Ca5Co3Si4O16 [P-1]
functional: r2SCAN+U
elastic stiffness C44: 46.9 GPa
elastic stiffness C55: 59.0 GPa
elastic stiffness C66: 56.8 GPa
elastic stiffness C14: -1.8 GPa
elastic stiffness C15: 1.2 GPa
elastic stiffness C16: -2.3 GPa

Mg<sub>6</sub>VH<sub>16</sub> [Fm-3m]
functional: r2SCAN
elastic stiffness C11: 127 GPa
elastic stiffness C12: 23.6 GPa
elastic stiffness C44: 32.3 GPa

Mn<sub>3</sub>CrTe<sub>8</sub> [R-3m]
functional: r2SCAN+rVV10
elastic stiffness C11: 64.2 GPa
elastic stiffness C12: 19.4 GPa
elastic stiffness C13: 19.2 GPa
elastic stiffness C33: 39.1 GPa
elastic stiffness C44: 6.7 GPa
elastic stiffness C14: -1.0 GPa

Ca4BiSbS [I4mm]
functional: r2SCAN+rVV10
elastic stiffness C11: 104 GPa
elastic stiffness C12: 4.3 GPa
elastic stiffness C13: 16.6 GPa
elastic stiffness C33: 100 GPa
elastic stiffness C44: 19.3 GPa
elastic stiffness C66: 17.0 GPa

ScHTe [P-6m2]
functional: r2SCAN
elastic stiffness C11: 146 GPa
elastic stiffness C12: 48.5 GPa
elastic stiffness C13: 43.1 GPa
elastic stiffness C33: 162 GPa
elastic stiffness C44: 66.2 GPa

Sc<sub>2</sub>Mg<sub>2</sub>AgAu<sub>2</sub>Zn [P-4m2]
functional: r2SCAN
elastic stiffness C11: 155 GPa
elastic stiffness C12: 41.3 GPa
elastic stiffness C13: 79.3 GPa
elastic stiffness C33: 118 GPa
elastic stiffness C44: 56.8 GPa
elastic stiffness C66: 19.3 GPa

V<sub>4</sub>Rh<sub>5</sub>Pt<sub>4</sub> [I4/m]
functional: r2SCAN
elastic stiffness C11: 357 GPa
elastic stiffness C12: 190 GPa
elastic stiffness C13: 205 GPa
elastic stiffness C33: 360 GPa
elastic stiffness C44: 157 GPa
elastic stiffness C66: 137 GPa

CuSn(NH<sub>3</sub>)<sub>2</sub>(OH)<sub>6</sub> [P-1]
functional: r2SCAN+rVV10
elastic stiffness C24: 8.3 GPa
elastic stiffness C25: -5.2 GPa
elastic stiffness C26: -1.3 GPa
elastic stiffness C34: -5.9 GPa
elastic stiffness C35: 14.0 GPa
elastic stiffness C36: -4.2 GPa

PbSbO<sub>2</sub>Cl [Cmcm]
functional: r2SCAN
elastic stiffness C11: 119 GPa
elastic stiffness C12: 32.6 GPa
elastic stiffness C13: 31.0 GPa
elastic stiffness C22: 60.6 GPa
elastic stiffness C23: 33.8 GPa
elastic stiffness C33: 177 GPa

Pd<sub>3</sub>Au<sub>2</sub>B [Immm]
functional: r2SCAN
elastic stiffness C44: 23.3 GPa
elastic stiffness C55: 13.5 GPa
elastic stiffness C66: 27.3 GPa

La<sub>3</sub>NiSiS<sub>7</sub> [P1]
functional: r2SCAN
elastic stiffness C44: 34.8 GPa
elastic stiffness C55: 31.4 GPa
elastic stiffness C66: 33.8 GPa
elastic stiffness C14: -0.4 GPa
elastic stiffness C15: -0.4 GPa
elastic stiffness C16: -0.3 GPa

Zr<sub>3</sub>Rh<sub>2</sub>Au<sub>3</sub> [P-62m]
functional: r2SCAN
elastic stiffness C11: 251 GPa
elastic stiffness C12: 122 GPa
elastic stiffness C13: 116 GPa
elastic stiffness C33: 203 GPa
elastic stiffness C44: 62.2 GPa